Sc₄BiSb₃ (Pm3̄m, no. 221) by r2SCAN meta-GGA → density 6.05 g/cm³, energy above competing phases 8 meV/atom, cohesive energy 4.30 eV/atom, states at Fermi level 0.15 per eV per atom
Cs2Ba4Sc20Hf2Ge6N17 (Immm) by r2SCAN meta-GGA → surface energy of the lowest termination of the easiest face 0.05 J/m², work function of the lowest termination of the easiest face 1.16 eV
Mg₅PtV₁₂O₃₆ (C2/m, no. 12) by r2SCAN meta-GGA → volume 11.1 Å³ per atom
Co₃Rh₄Ge (2 1 3) (I4/mmm, no. 139) by r2SCAN meta-GGA → surface energy 1.99 J/m²
In2Ga7AlAs10 (P1) by r2SCAN+rVV10 → formation energy -0.43 eV per atom
Mg₉In₁₄GeS₃₂ (Cmm2, no. 35), neutral missing In atom (v(In)) by r2SCAN meta-GGA → change of the net moment by a vacancy 1 μB
Li₆Cd₂ZnSi₃Se₁₂ (Pc, no. 7) by HSE06 hybrid DFT → calculated band gap with spin-orbit coupling 3.52 eV
Ba₁₅GdMgSc₁₅O₄₀ (0 1 0) (P1, no. 1) by r2SCAN meta-GGA → surface energy 0.99 J/m²
Cs₈Fe₈SnGe₁₅O₄₈ (P1, no. 1) by r2SCAN+U (remark: the magnetic order is undecided) → magnetic moment 0.00 μB per atom
Li3Zn4NbSe4S4 (P-4), interstitial Cu by r2SCAN meta-GGA (remark: with one Li atom pushed out of its site) → volume that one added Cu atom takes up -1.7 Å³
Cu₈Ni₄Fe₃AlS₁₆ (P4̄, no. 81) by r2SCAN meta-GGA → volume 17.5 Å³ per atom
In₂GaAlSb₄ (I4̄, no. 82) by HSE06 hybrid DFT → calculated least direct gap 0.85 eV, density 5.29 g/cm³
FeRh₂Zn (P4/mmm, no. 123), neutral missing Fe atom (v(Fe)) by r2SCAN meta-GGA → change of the net moment by a vacancy -4.3 μB
CoScAlO₄ (P2/m, no. 10) by r2SCAN+U → formation energy -2.96 eV per atom
TlIn₃P₄ (I4̄2m, no. 121) by r2SCAN+rVV10 → shear modulus 32 GPa, Young's modulus 83 GPa
Zr2W3Re (R-3m) by DFT-LDA → density 14.53 g/cm³, energy above competing phases -16 meV/atom, states at Fermi level 0.45 per eV per atom